Formula & Symmetry & Method & Result \\
\hline
KHgScBr$_{6}$ & P$\bar{3}$1c & r2SCAN+rVV10 & ⟨V$_{Bader}$⟩(K) 22.0 Å^3; ⟨V$_{Bader}$⟩(Hg) 21.1 Å^3; ⟨V$_{Bader}$⟩(Sc) 10.4 Å^3; ⟨V$_{Bader}$⟩(Br) 39.8 Å^3 \\
ordered K$_{0.5}$Na$_{0.5}$CoBr$_{4}$ & P1 & r2SCAN+U+rVV10 & energy separation to the next valence band of the same spin 0.00 eV \\
CuPtAsSe$_{2}$ & Cmc2$_{1}$ & r2SCAN & total solar absorptance of an opaque surface 54 %; light transmittance τ$_{v}$ of a 10 nm layer 26 %; hyperbolic bandwidth 0.00 eV; avg. Im ε$_{inter}$ for λ from 800 to 2500 nm 15 \\
Sr3CaCu4O8 & Pmmm & r2SCAN+U & avg. Bader charge (Sr) 1.58 e; avg. Bader charge (Ca) 1.59 e; avg. Bader charge (Cu) 1.01 e; avg. Bader charge (O) -1.29 e \\